Simulation summary

Sc4In2O9 (P-3c1) was studied in HSE06 hybrid DFT, where its formation energy equals -2.99 eV/atom.
CaInON (Pca21) was studied in HSE06 hybrid DFT, where its calculated least direct gap equals 2.06 eV, its calculated band gap with spin-orbit coupling equals 2.02 eV, its density equals 4.63 g/cm³ and its energy above competing phases equals 195 meV/atom.
Within r2SCAN meta-GGA, ZnIrF6 (R-3) (remark: the magnetic order is undecided) is found to have a largest atomic moment of 0.52 μB, a magnetisation of 0.12 T and a lead of parallel spins over the best other order of 0.0 meV per magnetic atom.
Within r2SCAN meta-GGA, the (1 0 0) surface plane of SrLaGaO4 (strontium lanthanum gallate) (Cmcm) is found to have a surface energy of 1.15 J/m2.